* MgZn2O3 (Imm2): GGA-PBEsol (remark: doubtful) harmonic mean of the directional hole effective masses 0.660 mₑ
* HfSnN2F2 (P-4m2): GGA-PBEsol static ε_r 33.3